Crystal; Theory; Remark; Thermochemical reaction threshold ΔE(0 K) [eV]
dissociative electron attachment to gas-phase TiF(OH)3 yielding F⁻ and Ti(OH)3; PBE0-D3(BJ)//ωB97X-D3(BJ); not checked against measurements; 2.46